Calculated properties

compound & space group & system & functional & remark & highest optical phonon frequency at Γ [cm⁻¹] \\
\hline
CdBe3STe3 & R3m & - & PBEsol+U+SOC & without LO-TO splitting & 499 \\
Sr2CaPbTe4 & P2/m & - & PBEsol & without LO-TO splitting & 175 \\
Cs2SeBr6 & Fm-3m & - & r2SCAN & without LO-TO splitting & 211 \\
CdRuF6 & R-3 & - & r2SCAN & without LO-TO splitting & 621 \\
PdAuZn & I4mm & +0.75% biaxial strain in the (001) plane & HSE06 & without LO-TO splitting & 180 \\
Na2Sb2STe2Se & P1 & - & PET-OMAD-S (machine-learned potential) & without LO-TO splitting & 293 \\
VRu & Cmmm & - & PBEsol & without LO-TO splitting & 272 \\
LuSbO4 & Cmmm & - & PBEsol & without LO-TO splitting & 745 \\